We ran PBEsol on Fe2Pt5Ni3 (C2/m) and found that its shortest Ni nearest-neighbour distance is 2.578 angstrom and its distance from Ni to its farthest first-shell neighbor is 2.781 angstrom.
When BaSr3Cd4Bi4S2 (Amm2) is calculated with PBEsol, the volume per atom is 31.0 Å³/atom.
We ran r2SCAN+rVV10 on orthorhombic OsC4O4 (Ibam) and found that its harmonic average of the effective mass of holes over crystal directions is 2.165 m_e.
When monoclinic Fe-Co-Au compound FeCo3Au3 (Cm) (+3% axial strain along [100] at fixed cross-section) is calculated with HSE06, the calculated bandgap energy is 0.00 eV.
We ran SG4 on tetragonal Sc-Pt-Zn compound Sc4Pt3Zn (P4/mmm) ((001) plane strained biaxially by +1.6%) and found that its calculated bandgap energy is 0.00 eV.
When rhombohedral titanium niobium chromium nitride TiNb2CrN4 (R3m) is calculated with HSE06, the calculated bandgap energy is 0.00 eV.
When Nb5Pb (Cmmm) is calculated with HSE06, the electronic density of states near the Fermi level (within about 0.2 eV) is 0.624 states/eV per atom, the Voigt–Reuss–Hill shear modulus is 59.57 GPa, the Hill-averaged Young's modulus is 160.1 GPa, the Poisson's ratio νH in the Hill approximation is 0.344, the vL (polycrystal) is 5.012 km/s and the vt (polycrystal) is 2.444 km/s.
When SnMoS2Se2 (C2/m) is calculated with mBEEF, the electronic density of states near the Fermi level (within about 0.2 eV) is 0.539 states/eV per atom.
When tetragonal Hf-Hg-Al compound Hf5Hg4Al (P4/mmm) is calculated with r2SCAN+SOC, the electronic density of states near the Fermi level (within about 0.2 eV) is 0.782 states/eV per atom.
We ran HSE06 on orthorhombic cadmium aluminate (Imma) (+4.5% (001) biaxial strain, out-of-plane dimension fixed) and found that its calculated bandgap energy is 3.24 eV.
We ran MACE-MPA-0 (machine-learned potential) on B4N2PAs (P3m1) and found that its ΔHf is -0.10 eV/atom.
We ran r2SCAN+D3(BJ) on orthorhombic GeH3Br (Cmc2_1) and found that its effective mass of electrons is 0.52 m_e.
When triclinic potassium gallium bromide KGaBr6 (P1) is calculated with r2SCAN, the Voigt–Reuss–Hill shear modulus is 2.57 GPa, the Hill-averaged Young's modulus is 6.84 GPa, the Poisson's ratio νH in the Hill approximation is 0.331, the vL (polycrystal) is 1.772 km/s and the vt (polycrystal) is 0.890 km/s.
When Gd2Zn2Cu (C2/m) is calculated with PBEsol, the average first-shell bond length around the Gd site is 3.267 angstrom.
When tetragonal Y-Pd-Ag compound Y3PdAg2 (P4/mmm) is calculated with MACE-MPA-0 (machine-learned potential), the Voigt–Reuss–Hill shear modulus is 29.72 GPa, the Hill-averaged Young's modulus is 77.77 GPa, the stiffness matrix element C11 is 104.5 GPa, the stiffness matrix element C12 is 48.79 GPa, the stiffness matrix element C13 is 49.38 GPa and the stiffness matrix element C33 is 104.2 GPa.
When trigonal W2VSe4Te2 (P3m1) is calculated with HSE06+D3(BJ) (remark: doubtful), the calculated bandgap energy is 0.41 eV.